At the LAK level, N_C[0] in Nb₂CN [P-6m2] (32-atom cell) shows a density of electronic states g(E) within roughly 0.4 eV on either side of the Fermi level of 0.360 states/eV per atom.

According to GGA-PBEsol, NbTaC₂ [P-1] has a density of electronic states g(E) within roughly 0.4 eV on either side of the Fermi level of 0.338 states/eV per atom.

According to HSE12s, PdSrAs [P6₃/mmc] (remark: doubtful) has a density of electronic states g(E) within roughly 0.4 eV on either side of the Fermi level of 0.342 states/eV per atom.

According to GGA-PBEsol, Ca_Ir[0] in Zn₈Ir₄Ca [I4/mmm] (26-atom cell) has a density of electronic states g(E) within roughly 0.4 eV on either side of the Fermi level of 0.419 states/eV per atom.

According to GGA-PBEsol, Sb_S in TiCu₂AgS₄ [I-42m] (1 in 16) has a density of electronic states g(E) within roughly 0.4 eV on either side of the Fermi level of 0.516 states/eV per atom.

At the HSE level, O_N in MoTi₄C₄N [R-3m] (1 in 4) shows a density of electronic states g(E) within roughly 0.4 eV on either side of the Fermi level of 0.278 states/eV per atom.

According to HISS, Ag_Au[0] (site 1 of 4) in Ag₃Au₇ [P-1] (30-atom cell) has a density of electronic states g(E) within roughly 0.4 eV on either side of the Fermi level of 0.205 states/eV per atom.

According to HSEsol, Ga_Si (next to 6 Pt and 3 Zr) in Pt₄Zr₃Si₄ [C2/m] (1 in 12) has a density of electronic states g(E) within roughly 0.4 eV on either side of the Fermi level of 0.249 states/eV per atom.

At the HSE level, Zn_In (7-fold site) in In₃Au₅ [Cmcm] (1 in 12) shows a density of electronic states g(E) within roughly 0.4 eV on either side of the Fermi level of 0.269 states/eV per atom.

At the r²SCAN level, As_Ge in Ga₂MnBaGe [P2/m] (1 in 6) shows a density of electronic states g(E) within roughly 0.4 eV on either side of the Fermi level of 0.406 states/eV per atom.

At the DFT-LDA level, U₂N₂Te [I4/mmm] shows a density of electronic states g(E) within roughly 0.4 eV on either side of the Fermi level of 1.829 states/eV per atom, a degree of spin polarisation around EF of 81.16 % and a largest local spin magnetic moment μ_spin of 1.456 μ_B.

According to r²SCAN, Va_Sc[0] in Ga₃Rh₄Sc [R-3m] (32-atom cell) has a density of electronic states g(E) within roughly 0.4 eV on either side of the Fermi level of 0.213 states/eV per atom.

According to GGA-PBEsol, CaCu2In [Pmma] has a density of electronic states g(E) within roughly 0.4 eV on either side of the Fermi level of 0.400 states/eV per atom.

At the r²SCAN level, Li substituting for Sn in RhSn2 [I4/mcm] (1 in 16) shows a density of electronic states g(E) within roughly 0.4 eV on either side of the Fermi level of 0.390 states/eV per atom.

At the r²SCAN level, Ag substituting for Ru in RuSn2 [I4/mcm] (1 in 8) shows a density of electronic states g(E) within roughly 0.4 eV on either side of the Fermi level of 0.489 states/eV per atom.

At the HSE level, Sr_Rb in RbF₂ [I4/mmm] (1 in 8) shows a density of electronic states g(E) within roughly 0.4 eV on either side of the Fermi level of 0.775 states/eV per atom.

According to GFN1-xTB (tight binding), Ir_Ti in Ti₃Se₄ [P6₃/m] (1 in 12) has a density of electronic states g(E) within roughly 0.4 eV on either side of the Fermi level of 2.617 states/eV per atom.

According to WC, AlNi₅ [P-62m] has a density of electronic states g(E) within roughly 0.4 eV on either side of the Fermi level of 1.526 states/eV per atom, a degree of spin polarisation around EF of -11.07 % and a largest local spin magnetic moment μ_spin of 0.119 μ_B.

At the GGA-PBEsol level, Mg_Al in AlNb₂C MAX phase (1 in 8) shows a density of electronic states g(E) within roughly 0.4 eV on either side of the Fermi level of 0.378 states/eV per atom.

According to r2SCAN+SOC, Cr₃Mo₄ [Cmmm] has a density of electronic states g(E) within roughly 0.4 eV on either side of the Fermi level of 0.886 states/eV per atom.

According to MN15-L, Sn₂Ba₂S₃O₃ [Fmmm] (remark: doubtful) has a density of electronic states g(E) within roughly 0.4 eV on either side of the Fermi level of 0.222 states/eV per atom.

At the r²SCAN level, Hg_Au in AuPt₃Hf₄ [Pm] (1 in 4) shows a density of electronic states g(E) within roughly 0.4 eV on either side of the Fermi level of 0.578 states/eV per atom.

At the GGA-PBEsol level, Li substituting for Au in MgAu2Sn [P4/mmm] (1 in 16) shows a density of electronic states g(E) within roughly 0.4 eV on either side of the Fermi level of 0.345 states/eV per atom.

At the rev-vdW-DF2 level, Pt₂Se₃Te [P1] shows a density of electronic states g(E) within roughly 0.4 eV on either side of the Fermi level of 0.302 states/eV per atom.

At the HSE03 level, Cu_Pd (site 2 of 2) in Pd₃NaGe₂ [Imma] (1 in 18) shows a density of electronic states g(E) within roughly 0.4 eV on either side of the Fermi level of 0.190 states/eV per atom.

According to MS-B86bl, Cu₂Y₂Ge [C2/m] has a density of electronic states g(E) within roughly 0.4 eV on either side of the Fermi level of 0.610 states/eV per atom.

According to OFR2, SrPtAl6 [P4/mmm] (remark: doubtful) has a density of electronic states g(E) within roughly 0.4 eV on either side of the Fermi level of 0.274 states/eV per atom.

According to DFT-LDA, Va_Mo[0] in Al₃Mo₂V₂ [R-3m] (28-atom cell) has a density of electronic states g(E) within roughly 0.4 eV on either side of the Fermi level of 0.663 states/eV per atom.

According to MS-B86bl, Va_Ta[0] in TaZr₂HfN₄ [P3m1] (32-atom cell) has a density of electronic states g(E) within roughly 0.4 eV on either side of the Fermi level of 0.301 states/eV per atom.

At the r²SCAN level, As_Si in Ni₂HfSi₂ [I4/mmm] (1 in 18) shows a density of electronic states g(E) within roughly 0.4 eV on either side of the Fermi level of 0.491 states/eV per atom.

At the HISS level, a 2D sheet of Cu₂Sb₂Se₅ shows a density of electronic states g(E) within roughly 0.4 eV on either side of the Fermi level of 0.441 states/eV per atom.

At the HSE level, Siᵢ[0] in Re₇U₄Si₆ [Im-3m] (34-atom cell) shows a density of electronic states g(E) within roughly 0.4 eV on either side of the Fermi level of 0.462 states/eV per atom.